According to r2SCAN, O at the Σ13 (510)[001] symmetric tilt grain boundary in bcc W (one solute atom per 0.77 nm²) (remark: not checked against measurements; the fracture surfaces are metastable) has a free-surface segregation energy from an interstitial site in bulk W (negative if bound) (solute at its most stable site on either fracture surface) of -5.57 eV.